Calculated properties

LDA gives a two-dimensional (2D) nanosheet of HfSSe an avg. NN distance r_NN of 2.551 Å, a separation of the outermost nuclei along the surface normal of 2.997 Å, a unit cell dimension a of 3.620 Å and an average distance from the Hf site to its 6 nearest neighbors of 2.573 Å.
PBE predicts that ZrSi in No. 225 (keeping the ZrAs lattice) has an avg. NN distance r_NN of 2.732 Å and an average distance from the Si site to its 6 nearest neighbors of 2.732 Å.
PBEsol gives Ag₄CuAl₅ in No. 187 (+2.25% [112̄0]/[0001] shear strain) an avg. NN distance r_NN of 2.680 Å, a minimum first-shell distance around Ag of 2.741 Å and a longest Ag–X distance (X = first-shell neighbor) of 2.898 Å.
PBE+D3(BJ) gives HfTi₂S₅Se in No. 156 (keeping the HfZr₂S₅Se lattice) an avg. NN distance r_NN of 2.512 Å and an average distance from the Ti site to its 6 nearest neighbors of 2.506 Å.
PBEsol gives a two-dimensional (2D) nanosheet of TaS₂ an avg. NN distance r_NN of 2.460 Å, a separation of the outermost nuclei along the surface normal of 3.116 Å, a unit cell dimension a of 3.298 Å and an average distance from the Ta site to its 6 nearest neighbors of 2.460 Å.
PBEsol gives Hf2ZrGe3N8 in P1 (on the lattice of Hf2ZrSi3N8) an avg. NN distance r_NN of 1.890 Å and an average distance from the Ge site to its 4 nearest neighbors of 1.859 Å.
PBE gives In₂GaP₃ in No. 156 ((0001) biaxial strain, ε_∥ = +2%, ε_⊥ = 0) an avg. NN distance r_NN of 2.508 Å, a minimum first-shell distance around Ga of 2.397 Å and a longest Ga–X distance (X = first-shell neighbor) of 2.522 Å.
r2SCAN gives Ga₂O₃ in No. 33 (keeping the Al₂O₃ lattice) an avg. NN distance r_NN of 1.813 Å and an average distance from the Ga site to its first coordination shell of 1.907 Å.
PBEsol predicts that fcc Sn (under uniaxial strain of +2.4% in the [111] direction, other dimensions fixed) has an avg. NN distance r_NN of 3.351 Å, a minimum first-shell distance around Sn of 3.351 Å and a longest Sn–X distance (X = first-shell neighbor) of 3.405 Å.
PBEsol predicts that FeCrSiGe in No. 4 ((100) biaxial strain, ε_∥ = +1%, ε_⊥ = 0) has an avg. NN distance r_NN of 2.323 Å, a minimum first-shell distance around Si of 2.265 Å and a longest Si–X distance (X = first-shell neighbor) of 2.606 Å.
PBE predicts that Cd5STe4 in R3m (on the lattice of Hg5STe4) has an avg. NN distance r_NN of 2.792 Å and an average distance from the Cd site to its 4 nearest neighbors of 2.831 Å.
PBEsol gives HfTiCr2N4 in P2/m (on the lattice of HfTiV2N4) an avg. NN distance r_NN of 2.084 Å and an average distance from the Cr site to its 6 nearest neighbors of 2.074 Å.
PBEsol predicts that LaBi₂O₄Cl in No. 123 (+2.25% [110]/[001] shear strain) has an avg. NN distance r_NN of 2.397 Å, a minimum first-shell distance around La of 2.472 Å and a longest La–X distance (X = first-shell neighbor) of 2.479 Å.
LDA predicts that ordered Ge₀.₇₅Si₀.₂₅ in No. 164 ((112̄0) biaxial strain, ε_∥ = +2%, ε_⊥ = 0) has an avg. NN distance r_NN of 2.430 Å, a minimum first-shell distance around Ge of 2.422 Å and a longest Ge–X distance (X = first-shell neighbor) of 2.491 Å.
PBE predicts that CoZrP₂ in No. 129 (under uniaxial strain of +3% in the [001] direction, other dimensions fixed) has an avg. NN distance r_NN of 2.456 Å, a minimum first-shell distance around P of 2.252 Å and a longest P–X distance (X = first-shell neighbor) of 2.783 Å.
PBEsol predicts that ZnGa2S4 in I-4 (on the lattice of ZnGa2Se4) has an avg. NN distance r_NN of 2.342 Å and an average distance from the S site to its 3 nearest neighbors of 2.358 Å.
PBEsol predicts that TaWCo₆ in No. 187 (under uniaxial strain of -3% in the [0001] direction, other dimensions fixed) has an avg. NN distance r_NN of 2.428 Å, a minimum first-shell distance around W of 2.487 Å and a longest W–X distance (X = first-shell neighbor) of 2.536 Å.
PBE gives HfWO5 in Pmn21 (-3.6% uniaxial strain along [100], other dimensions held) an avg. NN distance r_NN of 1.891 Å, a minimum first-shell distance around W of 1.772 Å and a longest W–X distance (X = first-shell neighbor) of 2.176 Å.
PBE gives KSbSe₂ in No. 13 (under uniaxial strain of +4.5% in the [001] direction, other dimensions fixed) an avg. NN distance r_NN of 2.775 Å, a minimum first-shell distance around Sb of 2.610 Å and a longest Sb–X distance (X = first-shell neighbor) of 2.998 Å.
PBEsol gives VNbO4 in Cmmm (+3.6% biaxial strain in the (001) plane, other dimensions held) an avg. NN distance r_NN of 2.005 Å, a minimum first-shell distance around Nb of 2.016 Å and a longest Nb–X distance (X = first-shell neighbor) of 2.062 Å.
PBEsol gives ilmenite TiFeO3 in R-3 (+6.75% shear strain between [1-100] and [0001]) an avg. NN distance r_NN of 1.912 Å, a minimum first-shell distance around Fe of 1.997 Å and a longest Fe–X distance (X = first-shell neighbor) of 2.267 Å.
PBEsol predicts that a two-dimensional (2D) nanosheet of TiReS₄ has an avg. NN distance r_NN of 2.371 Å, a separation of the outermost nuclei along the surface normal of 3.076 Å, a unit cell dimension a of 3.159 Å, a b-axis lattice constant of 5.561 Å and an average distance from the Ti site to its 6 nearest neighbors of 2.403 Å.
PBE gives InGaAlAs₃ in No. 44 ((100) biaxial strain, ε_∥ = +3%, ε_⊥ = 0) an avg. NN distance r_NN of 2.567 Å, a minimum first-shell distance around In of 2.689 Å and a longest In–X distance (X = first-shell neighbor) of 2.703 Å.
LDA predicts that ordered AlAs₀.₅Sb₀.₅ in No. 160 (+3% [11̄00]/[0001] shear strain) has an avg. NN distance r_NN of 2.500 Å, a minimum first-shell distance around Al of 2.450 Å and a longest Al–X distance (X = first-shell neighbor) of 2.646 Å.